Calculated properties

When Fe2 Ge1 Rh5 (Pbam, No. 55) is calculated with DFT (r2SCAN), the net magnetization is 1.07 T and the spin polarisation at the Fermi level is 5 %.